First-principles data

rhombohedral potassium copper antimonide KCu4Sb2 in R-3m; DFT-r2SCAN; number of 3p electrons per potassium atom in filled states: 6.0; E_F-referenced center of mass of the occupied K 3p partial DOS: -15.26 eV; number of 3d electrons per copper atom in filled states: 9.8; E_F-referenced center of mass of the occupied Cu 3d partial DOS: -3.15 eV; number of 5s electrons per antimony atom in filled states: 1.7; E_F-referenced center of mass of the occupied Sb 5s partial DOS: -9.70 eV
tetragonal calcium gallium phosphide Ca4GaP in P4/mmm; DFT-r2SCAN (remark: metallic, and in good metals electrons carry most of the heat); ratio of bulk modulus to shear modulus: 1.61; compressional wave velocity: 5.25 km/s; v_t: 3.06 km/s; average sound velocity: 3.40 km/s; Debye temperature: 326 K; minimum lattice thermal conductivity: 0.66 W/m-K
rhombohedral CoFe3Cr2P6O24 in R3; r2SCAN+U; number of 3p electrons per phosphorus atom in filled states: 1.0; normalized first moment of the occupied P 3p projected density of states about the VBM: -5.21 eV; number of 2p electrons per oxygen atom in filled states: 5.1; normalized first moment of the occupied O 2p projected density of states about the VBM: -2.99 eV
monoclinic SrCI in C2/m; r2SCAN+rVV10; EFG tensor eigenvalue V_zz for I: -4.15 ×10²¹ V/m²; electric field gradient asymmetry η at the iodine nucleus: 0.37; magnitude of C_Q(I): 69.0 MHz; frequency of the uppermost I NQR line: 20.2 MHz
C9H19Cl2N3O5Pt in P-1; r2SCAN+rVV10; volume per atom: 9.4 Å3/atom
trigonal Rh-Pt compound RhPt2 in P-3m1; DFT-r2SCAN; C_abs/V of a small sphere in water (400–700 nm): 9.7 μm²/μm³; C_abs/V of a small sphere in water (700–1350 nm): 1.6 μm²/μm³
TlLaSn2Cl8 in P-1; r2SCAN+rVV10; EFG tensor eigenvalue V_zz for Tl: -9.07 ×10²¹ V/m²; electric field gradient asymmetry η at the thallium nucleus: 0.28; EFG tensor eigenvalue V_zz for La: -5.85 ×10²¹ V/m²; electric field gradient asymmetry η at the lanthanum nucleus: 0.10; magnitude of C_Q(La): 29.1 MHz; frequency of the uppermost La NQR line: 6.24 MHz
BaSr7Co2Fe6O24 in Amm2; r2SCAN+U; average atomic basin volume of barium from Bader analysis: 19.4 Å³; average atomic basin volume of strontium from Bader analysis: 15.0 Å³; average atomic basin volume of cobalt from Bader analysis: 7.2 Å³; average atomic basin volume of iron from Bader analysis: 6.6 Å³; average atomic basin volume of oxygen from Bader analysis: 11.7 Å³
monoclinic barium nitride BaN in C2/m; r2SCAN+rVV10; DOS at the Fermi level: 0.68 per eV per atom
orthorhombic LiBO4H4 in Pbca; r2SCAN shifted to the HSE06 gap; direct optical absorption onset E_onset at 1 μm⁻¹: 8.16 eV; calculated absorption onset relative to the band gap: 0.60 eV; direct optical absorption onset E_onset at 10 μm⁻¹: 8.59 eV; direct-transition absorption coefficient α(589 nm): 0.00 per μm; limiting efficiency of a 0.5-micrometre-thick solar cell based on the direct absorption spectrum: 0.0 %
rhombohedral francium sodium chloride Fr4NaCl5 in R-3m; r2SCAN+rVV10 shifted to the HSE06 gap; direct optical absorption onset E_onset at 1 μm⁻¹: 5.61 eV; calculated absorption onset relative to the band gap: 0.18 eV; direct optical absorption onset E_onset at 10 μm⁻¹: 6.44 eV; direct-transition absorption coefficient α(589 nm): 0.00 per μm; limiting efficiency of a 0.5-micrometre-thick solar cell based on the direct absorption spectrum: 0.0 %
orthorhombic Mn-Rh-Ga compound MnRh4Ga3 in Pmmm; DFT-r2SCAN; average interband ε₂ between 800 and 2500 nm: 27
tetragonal Y2Sr2Si2O in I4/mmm; DFT-r2SCAN; CIELAB lightness L*: 68; colour parameter a*: -1; b*: -8; C*: 8
C10H10ClNO4 in P21/m; r2SCAN+rVV10; density of states effective mass for electrons: 10 m_e; 300 K effective density of conduction-band states N_C: 8.1e+20 cm^-3; energy difference between the first and second conduction bands: 0.11 eV; hole effective mass m_p*: 14 m_e; hole DOS effective mass: 16 m_e; 300 K effective density of valence-band states N_V: 1.6e+21 cm^-3
monoclinic Na2H2Se in C2/c; r2SCAN + spin-orbit coupling; SOC-induced valence-band spin splitting: 0.00 meV; valence-band spin-splitting strength α_v: 0.00 eV Å; spin-orbit-induced spin splitting in the conduction band: 0.00 meV; spin-splitting coefficient α for conduction electrons: 0.00 eV Å
Ni9AlAs2 in P4/mmm; DFT-r2SCAN; (ρλ)_max (worst transport axis): 32.5 ×10⁻¹⁶ Ω m²
monoclinic sodium iodide NaI2 in C2/c; r2SCAN+rVV10; real permittivity ε′ at 633 nm: -1.7; imaginary permittivity ε″ at 633 nm: 0.42
YWGe3 in P63/mmc; DFT-r2SCAN; λ_dip (reflectance): 660 nm; dip reflectivity R_dip: 46 %
rhombohedral ordered PdGa0.75Al0.25 in R3; DFT-r2SCAN; minimum palladium–aluminum bond distance d_min: 2.54 Å; minimum palladium–gallium bond distance d_min: 2.55 Å
delafossite PdCoO2 in R-3m; r2SCAN+U; bulk modulus K: 227 GPa; vs lab value: bulk modulus = 224 GPa (delafossite, 3rd-order Birch-Murnaghan fit, high-pressure XRD)
rhombohedral actinium cobalt hydride AcCoH6 in R-3m; r2SCAN shifted to the HSE06 gap; refractive index at 589 nm (E ⊥ c): 2.32; index of refraction for c-polarized light (589 nm): 2.35
Li2UCl6 in P-31m; r2SCAN+U shifted to the HSE06 gap; direct optical absorption onset E_onset at 1 μm⁻¹: 3.36 eV; calculated absorption onset relative to the band gap: 0.15 eV; direct optical absorption onset E_onset at 10 μm⁻¹: 5.05 eV; direct-transition absorption coefficient α(589 nm): 0.00 per μm; limiting efficiency of a 0.5-micrometre-thick solar cell based on the direct absorption spectrum: 0.7 %
orthorhombic lanthanum titanium niobium nitride La2TiNbN5 in Cmc2_1; DFT-r2SCAN; EFG tensor eigenvalue V_zz for Ti: 8.08 ×10²¹ V/m²; electric field gradient asymmetry η at the titanium nucleus: 0.23; magnitude of C_Q(Ti): 48.3 MHz; frequency of the uppermost Ti NQR line: 10.3 MHz; EFG tensor eigenvalue V_zz for Nb: -8.17 ×10²¹ V/m²; electric field gradient asymmetry η at the niobium nucleus: 0.87
orthorhombic Li-Sn compound Li2Sn in Cmcm; DFT-r2SCAN; EFG tensor eigenvalue V_zz for Li: -0.03 ×10²¹ V/m²; EFG tensor eigenvalue V_zz for Sn: -23.9 ×10²¹ V/m²; electric field gradient asymmetry η at the tin nucleus: 0.25
monoclinic thallium chromium iodide TlCrI4 in C2/c; r2SCAN+U+rVV10; mean atoms-in-molecules (AIM) charge on Tl: 0.64 e; mean atoms-in-molecules (AIM) charge on Cr: 1.25 e; mean atoms-in-molecules (AIM) charge on I: -0.47 e
orthorhombic hafnium iron boride Hf2Fe5B4 in Fmmm; DFT-r2SCAN; absolute value of the spin moment μ_S at the Hf site (SOC included): 0.16 Bohr magnetons; net spin moment μ_S from a spin-orbit calculation: 2.83 μB per formula unit
tetragonal Ti-W-Ir compound Ti4WIr5 in P4/mmm; DFT-r2SCAN; unscreened free-electron (Drude) plasma energy: 5.85 eV; first (lowest) plasmon energy: 13.18 eV; solar absorptance at zero transmittance: 42 %; visible light transmittance of a 10 nm film: 12 %; hyperbolic bandwidth: 0.00 eV; average interband ε₂ between 800 and 2500 nm: 13
orthorhombic rubidium potassium cadmium fluoride Rb2KCdF5 in Immm; r2SCAN shifted to the HSE06 gap; n(0): 1.44; electronic contribution to the dielectric constant: 2.07; 589 nm refractive index: 1.45; Δn (long-wavelength limit): 0.009; Δn(589 nm): 0.010; Abbe coefficient: 81
C2H16B9N in P21; r2SCAN+rVV10 shifted to the HSE06 gap; 589 nm refractive index along an indicatrix axis inclined at 26° to a: 1.72; refractive index n_b at 589 nm: 1.81; refractive index (589 nm, 26° from c): 2.01
orthorhombic yttrium magnesium scandium sulfide YMgScS4 in Imma; r2SCAN shifted to the HSE06 gap; n(0): 2.31; electronic contribution to the dielectric constant: 5.32; 589 nm refractive index: 2.44; Δn (long-wavelength limit): 0.019; Δn(589 nm): 0.032; direct optical absorption onset E_onset at 1 μm⁻¹: 3.14 eV
NiSc2GeO6 in R3; r2SCAN+U; density of states effective mass for electrons: 17 m_e; 300 K effective density of conduction-band states N_C: 1.7e+21 cm^-3; energy separation to the next conduction band of the same spin: 0.08 eV; hole effective mass m_p*: 7.8 m_e; hole DOS effective mass: 18 m_e; 300 K effective density of valence-band states N_V: 1.9e+21 cm^-3
BaAu2GeS4 in C2221; DFT-r2SCAN; minimum germanium–sulfur bond distance d_min: 2.25 Å; minimum gold–sulfur bond distance d_min: 2.32 Å; minimum barium–sulfur bond distance d_min: 3.24 Å